Simulation summary

Crystal & Space group & Method & Calculated minimum direct band gap [eV] \\
\hline
CdSnPbSe3 & P21/m & PBE0 & 1.916 \\
SnPb2CdS4 & C2/m & hybrid DFT (HSE06) & 0.993 \\